[r²SCAN] Ba24In15SbP32 in P1: formation energy = -1.00 eV per atom